| Compound | Theory | Remark | Result | lab value |
|---|---|---|---|---|
| CuAl₂(101) (I4/mcm)/Cu₂CdSiS₄(010) (Pmn2₁) stack | r²SCAN+rVV10 | - | shortest nearest-neighbor distance across the interface 2.35 Å; interface dipole 0.28 eV | - |
| ErAs/GaAs(100) | r²SCAN with HSE06 band edges | this method failed a lab check: a barrier's change between two contacts on one III–V crystal; this method failed a lab check: a barrier's change between two nitrides or other such compounds on Si or Ge; 4f levels left out | Schottky barrier Φn 1.05 eV; Schottky barrier Φp 0.18 eV | ErAs on GaAs: Schottky barrier for electrons = 0.88 eV ((100) face, n-type, as-deposited at 350-400 C, current-voltage) |